Calculated properties

A Zn atom (bonded to 4 O; 3.54 Å from the defect) at interstitial H (charge +1; as a hydroxyl; nearest metals Zn at 2.6 Å, In at 2.7 Å, In at 2.8 Å, Ga at 3.2 Å and Ga at 3.2 Å) in InGaZnO₄ (amorphous, low density, 5.53 g/cm³) was studied in r2SCAN (remark: such values missed their lab check; a learned potential made the glass; includes a lasting rearrangement of the glass), where its ⁶⁷Zn quadrupole coupling C_Q (eQV_zz/h) equals 21.1 MHz and its EFG asymmetry parameter η equals 0.34. Within LAK on r2SCAN geometries, a Zn atom (bonded to 4 O at 1.96 to 1.99 Å) (the lower in coupling of 2 such) in indium zinc oxide (amorphous, 1 In per 2 Zn) (defect-free, melt-quenched sample 1) (remark: such values missed their lab check; a learned potential made the glass; the sign means little, as η is near 1) is found to have a ⁶⁷Zn quadrupole coupling C_Q (eQV_zz/h) of 13.4 MHz. Within LAK on r2SCAN geometries, a Zn atom (with a share of the trapped electrons; neighbours O at 1.94, 2.02 and 2.17 Å; nearest metal In at 2.63 Å; 2.33 Å from the defect) at interstitial H (charge -1; as a hydroxyl; nearest metals Zn at 2.3 Å, Zn at 2.4 Å, In at 2.5 Å, Zn at 2.8 Å and Zn at 3.1 Å) in amorphous In-Ga-Zn-O (In:Ga:Zn = 1:1:2) (remark: such values missed their lab check; a learned potential made the glass; metals trap two of the electrons, and in HSE06 such forms are almost never as stable as charge +1) is found to have a ⁶⁷Zn quadrupole coupling C_Q (eQV_zz/h) of 23.2 MHz and an EFG asymmetry parameter η of 0.37. A Zn atom (bonded to 4 O; 3.82 Å from the defect) at an O vacancy holding one H (charge +1; as H on metal; the missing O was bonded to 1 In and 3 Zn; nearest metals Zn at 1.7 Å, In at 2.1 Å, Zn at 2.2 Å, Zn at 2.5 Å and Zn at 3.1 Å) in indium zinc oxide (amorphous, 1 In per 3 Zn) was studied in HSE06 on r2SCAN geometries (remark: such values missed their lab check; a learned potential made the glass), where its ⁶⁷Zn quadrupole coupling C_Q (eQV_zz/h) equals -25.3 MHz.